First-principles data

Compound	Case	Functional	Remark	Result
amorphous 2:1:2 indium-gallium-zinc oxide	O atom (bonded to 2 In and 1 Ga; to 3 In and 1 Ga without the defect; 3.75 Å from the defect) at interstitial H (charge +1; as a hydroxyl; nearest metals Ga at 2.3 Å, Zn at 2.4 Å, Ga at 2.5 Å, Ga at 2.9 Å and In at 3.3 Å)	DFT (r2SCAN)	not checked against measurements; a learned potential made the glass; includes a lasting rearrangement of the glass; without the cell's charged background, about 0.2 eV higher per unit of positive charge; with the core hole its sign may differ	initial-state O 1s binding-energy shift (relative to its element's mean in the defect-free film) 0.12 eV; initial-state O 1s binding-energy shift (relative to the same atom without the defect) -0.04 eV
amorphous InGaZnO4	O atom (bonded to 2 Ga and 1 Zn; 3.67 Å from the defect) at interstitial H (charge -1; as a hydroxyl; nearest metals Zn at 2.3 Å, Ga at 2.3 Å, Ga at 2.5 Å, Ga at 2.6 Å and Zn at 2.9 Å)	DFT (r2SCAN)	not checked against measurements; a learned potential made the glass; it may ionize in a larger cell; metals trap two of the electrons, and in HSE06 such forms are almost never as stable as charge +1; without the cell's charged background, about 0.2 eV higher per unit of positive charge; with the core hole its sign may differ	initial-state O 1s binding-energy shift (relative to its element's mean in the defect-free film) 0.03 eV; initial-state O 1s binding-energy shift (relative to the same atom without the defect) 0.14 eV
Ga₂O₃ with an amorphous structure	O atom (bonded to 3 Ga; 3.01 Å from the defect) at interstitial H (charge -1; as a hydroxyl; nearest metals Ga at 2.0 Å, Ga at 2.5 Å, Ga at 2.5 Å, Ga at 3.1 Å and Ga at 3.7 Å)	DFT (r2SCAN)	not checked against measurements; a learned potential made the glass; metals trap two of the electrons, and in HSE06 such forms are almost never as stable as charge +1; without the cell's charged background, about 0.2 eV higher per unit of positive charge; with the core hole its sign may differ	initial-state O 1s binding-energy shift (relative to its element's mean in the defect-free film) -0.27 eV; initial-state O 1s binding-energy shift (relative to the same atom without the defect) 0.06 eV
amorphous In-Ga-Zn oxide (In:Ga:Zn = 1:1:2)	O atom (bonded to 1 In, 1 Ga and 3 Zn; to 1 In, 1 Ga and 2 Zn without the defect; 3.93 Å from the defect) at an O vacancy (charge 0; the missing O was bonded to 1 In, 1 Ga and 2 Zn; nearest metals Zn at 1.6 Å, In at 1.9 Å, Zn at 2.3 Å, Ga at 2.5 Å and Zn at 3.2 Å)	DFT (r2SCAN)	not checked against measurements; a learned potential made the glass; it may ionize in a larger cell; includes a lasting rearrangement of the glass; with the core hole its sign may differ	initial-state O 1s binding-energy shift (relative to its element's mean in the defect-free film) 0.08 eV; initial-state O 1s binding-energy shift (relative to the same atom without the defect) 0.19 eV
amorphous In-Ga-Zn oxide (In:Ga:Zn = 2:2:1)	O atom (neighbours In at 2.02 Å (which has 5 O), In at 2.06 Å (5 O), In at 2.32 Å (6 O)), defect-free, quenched sample 3	DFT (r2SCAN)	not checked against measurements; a learned potential made the glass	initial-state O 1s binding-energy shift (relative to its element's mean in the defect-free film) 0.00 eV
amorphous 1:1:4 indium-gallium-zinc oxide	O atom (bonded to 2 In and 2 Zn; to 2 In and 1 Zn without the defect; 3.97 Å from the defect) at an O vacancy holding two H (charge +2; as one H on metal and a hydroxyl; the missing O was bonded to 2 Ga and 1 Zn; nearest metals Ga at 1.8 Å, Zn at 1.9 Å, Ga at 2.0 Å, Ga at 3.2 Å and Ga at 3.4 Å)	DFT (r2SCAN)	not checked against measurements; a learned potential made the glass; without the cell's charged background, about 0.2 eV higher per unit of positive charge; with the core hole its sign may differ	initial-state O 1s binding-energy shift (relative to its element's mean in the defect-free film) 0.32 eV; initial-state O 1s binding-energy shift (relative to the same atom without the defect) -0.01 eV
amorphous 4:2:3 indium-gallium-zinc oxide	O atom (bonded to 2 Ga and 1 Zn; 2.55 Å from the defect) at interstitial H (charge +1; as a hydroxyl; nearest metals In at 2.7 Å, Ga at 2.7 Å, In at 2.8 Å, In at 2.8 Å and Ga at 3.2 Å)	DFT (r2SCAN)	not checked against measurements; a learned potential made the glass; without the cell's charged background, about 0.2 eV higher per unit of positive charge; with the core hole its sign may differ	initial-state O 1s binding-energy shift (relative to its element's mean in the defect-free film) 0.02 eV; initial-state O 1s binding-energy shift (relative to the same atom without the defect) 0.14 eV
amorphous Ga-Zn oxide (Ga:Zn = 1:2)	O atom (bonded to 4 Zn; 2.81 Å from the defect) at interstitial H (charge +1; as a hydroxyl; nearest metals Zn at 2.5 Å, Zn at 2.5 Å, Zn at 2.5 Å, Zn at 2.9 Å and Ga at 2.9 Å)	DFT (r2SCAN)	not checked against measurements; a learned potential made the glass; without the cell's charged background, about 0.2 eV higher per unit of positive charge; with the core hole its sign may differ	initial-state O 1s binding-energy shift (relative to its element's mean in the defect-free film) 0.28 eV; initial-state O 1s binding-energy shift (relative to the same atom without the defect) 0.09 eV